DFT results

[DFT-r2SCAN] Li5O2F [Imm2]: computed band-gap energy = 5.09 eV
[our DFT code (PBEsol)] Si: the Si(001) surface with 1 C, 2 Ge and 1 H added, structure 34aa2a: energy change from the start = -0.68 eV
[PBE plus HSE06's difference at one k-point, with HSE06 band edges] Te–Sn pair in 2.7-µm-thick silicon with a doping concentration of 2×10¹⁴ cm⁻³: position of the first defect level above the top of the valence band = 0.672 eV, E_C − E_T of the last level = 0.193 eV
[DD-r²SCANH] orthorhombic CH2O2 [Pna2_1, no. 33]: computed band-gap energy = 10.42 eV
[DFT-r2SCAN] 3R-silver gallate, (01-12)-oriented surface: VBM depth below vacuum = 5.48 eV
[DFT-r2SCAN] orthorhombic Ni3Ga2Al [Cmcm, no. 63]: V/N = 11.8 Å3/atom
[RPBE] AcCuSi [I41md], (112) surface (remark: on the Si side of (112), nearest to Si): final-state energy E_FS for N2 dissociation (adjacent fragments, RPBE) = -1.12 eV
[r²SCAN+rVV10] tetragonal Sc2Sb [P4/nmm, no. 129]: E_f = -0.92 eV atom⁻¹
[DFT-r2SCAN] trigonal Ba4Al5 [P-3m1, no. 164]: E_f = -0.26 eV atom⁻¹
[VASP (PBEsol)] GaP:Mg (N_Mg = 10^16.8 cm⁻³, T_growth = 620 °C, anion share = 0.8): log10 p (cm^-3) = 16.79, acceptor ionization energy = 0.0392 eV, supersaturation of the dopant = -0.439 eV
[r²SCAN+rVV10] ZrGe2N4 [R-3m]: net magnetization = 0.00 μB/atom
[r²SCAN+rVV10] hexagonal CuSbTe2 (copper antimony ditelluride) [P6_3mc, no. 186]: net magnetization = 0.00 μB/atom
[DFT-PBE] tetragonal BaIr2B2 [I4/mmm, no. 139]: density = 10.07 g/cm³, energy relative to competing phases = -30 meV atom⁻¹, E_coh per atom = 6.32 eV atom⁻¹, density of states at the Fermi energy = 0.25 per eV per atom
[our DFT code (PBEsol)] GaAs: GaAs with 2 N and 1 H added, and 2 As and 1 Ga removed, in charge state −2, structure 000ce6: energy change from the start = 0.95 eV
[our DFT code (PBEsol)] Cu: the Cu(111) surface with 2 Cu and 1 Si added, structure a31a79: energy change from the start = -0.25 eV
[a fit to the RPA's screening (on r²SCAN's bands)] Cs3TlCl4 [Im-3m]: screening parameter μ = 1.24 Å⁻¹